Computed values

Crystal  Space group  System  Theory  Remark  Net moment [μB per atom]
tetragonal GdIr2Si2  I4/mmm  (001)-plane biaxial strain: -1%  rev-vdW-DF2+U+SOC  -  0.0
CuMoO4-III  -  (010)-plane biaxial strain: -1.5%  r²SCAN  not the ground state; doubtful: two programs disagree under PBEsol  0.2
monoclinic GdLaON  P2/m  -  HSE06  -  1.7
orthorhombic TaMnIrNi  Pmmm  lattice parameters set to VMnIrNi values  optB86b-vdW  -  0.4